Calculated properties

HSE06 on r2SCAN geometries predicts that a Ga atom (bonded to 4 O at 1.77 to 1.89 Å) in amorphous form of InGaZnO4 (melt-quench model no. 8, without defects) (remark: such values missed their lab check; a learned potential made the glass) has a C_Q (e²qQ/h) of ⁷¹Ga of -28.9 MHz.

LAK on r2SCAN geometries predicts that a Ga atom (bonded to 5 O; 3.85 Å from the defect) at an O vacancy (charge 0; the missing O was bonded to 3 Ga; nearest metals Ga at 1.5 Å, Ga at 1.6 Å, Ga at 2.2 Å, Ga at 3.4 Å and Ga at 3.5 Å) in amorphous form of Ga2O3 (remark: such values missed their lab check; a learned potential made the glass) has a C_Q (e²qQ/h) of ⁷¹Ga of -11.9 MHz.